Simulation summary

According to r2SCAN+rVV10, PH3/Ru(0001), clean surface (non-dissociative adsorption, θ = 0.99 nm⁻²) (remark: at best metastable, as a reacted form is lower in r2SCAN+rVV10) has a deformation energy of the surface of 0.08 eV, a deformation energy of the adsorbate of 0.04 eV, an interaction energy of the deformed adsorbate and surface of -1.97 eV, a nonlocal dispersion term of the adsorption energy of -0.25 eV, a zero-point energy change on adsorption of 0.09 eV and a highest harmonic wavenumber of the adsorbate of 2391 cm-1.
At the transition-state theory on CCSD(T)//PBE0-D3(BJ) level, the gas-phase reaction ZnH(OEt) → ZnH(OH) + C2H4 (remark: not checked against measurements) shows a log10 of the high-pressure rate constant in s⁻¹ (200 °C) of -15.1, a log10 of the high-pressure rate constant in s⁻¹ (300 °C) of -10.0 and a log10 of the high-pressure rate constant in s⁻¹ (400 °C) of -6.5.
At the DD-r2SCAN level, a Cl-for-C substitution in 4H-SiC in No. 186 (at a hexagonal (h) C lattice site, total spin moment 1 μB in the +2 charge state and 0 μB in the +1 charge state) (remark: the spin is unsure) shows a transition level above valence band (+2/+1) of 2.39 eV and a transition level below conduction band (+2/+1) of 1.11 eV.
According to PBEsol on r2SCAN+rVV10 geometries, a vacancy of Al at the 180° domain wall on (10-10) in wurtzite AlN (the zigzag inversion boundary IDB*, charge -3, one defect per 185 Å² of wall) (remark: not checked against measurements; uncorrected for its images' field, which can attract the wall) has a binding energy to the wall (positive if they attract) of 0.686 eV and a size of its energy difference between the two domains of 0.000 eV.
At the PBEsol ΔSCF on r2SCAN geometries level, a vacancy of O in rhombohedral LaAlO3 in R-3c (charge +2, atom: Al with 5 O at 1.77 to 1.86 Å, 2.1 Å from the defect) (remark: such values missed their lab check, which had only other elements) shows a core-level Al 2p binding-energy shift (relative to the perfect crystal) of 0.27 eV.
According to r2SCAN+rVV10, wurtzite ZnO with 4.17% of the anions replaced by Se (Zn48O46Se2 periodic cell, no epitaxial constraint, relaxed lattice) (remark: not checked against measurements) has a static permittivity perpendicular to c (at fixed strain) of 9.07 and a static permittivity along c (at fixed strain) of 10.07.
At the transition-state theory on optB88-vdW//r2SCAN+rVV10 (no better than guessing on published processes) level, the initial uptake of tricarbonyl(2,3-dimethylbutadiene)ruthenium after the inhibitor 3-hexyne (100 Pa; a full layer wherever it stays) on bare Ru(0001) against SiOCH (modelled by methylated amorphous SiO2 with 2.8 Si-CH3 and 1.4 OH per nm²) (under 10 Pa of precursor) (remark: r2SCAN+rVV10 missed its lab check on sticking probabilities; first steps on ideal surfaces, not a film's selectivity; one patch of a glass that a learned potential made; the slab may have a lower form; this approach missed its lab check on selectivity; uptake on Ru(0001) is rough; uptake on SiOCH may be too low) shows a log10 of the uptake rate on Ru(0001) over that on SiOCH (150 °C) of -12.1.
At the ωB97M-V//ωB97X-D3(BJ) level, the Si(NCO)3⁺ + NCO + 2e⁻ channel in electron ionization of gas-phase Si(NCO)4 (remark: not checked against measurements) shows a thermochemical threshold energy at 0 K of 12.47 eV.